DFT results

crystal; space group; case; method; formation energy E_f [eV]
orthorhombic Ru-Rh-Al compound RuRh3Al4; Pmmm; Ru_{Rh}^0 (site 1 of 2), 32-atom supercell, referenced to the pure elements; r²SCAN; 0.72